ordered Ga<sub>0.5</sub>Al<sub>0.5</sub>As (C2/m) / r²SCAN / average distance from the As site to its 4 nearest neighbors: 2.469 angstrom
As3 Cd3 Ga3 S2 Se1 (Cm) / r²SCAN / average distance from the As site to its 4 nearest neighbors: 2.505 angstrom